Simulation summary

Gd on Al's site in α-Al2O3 [R-3c] (neutral) was studied in r2SCAN, where its shortest Gd–O distance around Gd (×3) equals 2.08 angstrom, its Gd–O stretching force constant for the 3 nearest O neighbors equals 16.3 eV/Å², its d(Gd–O) for the 4th–6th nearest O atoms equals 2.34 angstrom and its radial spring constant between gadolinium and the 4th to 6th closest oxygen atoms equals 3.2 eV/Å².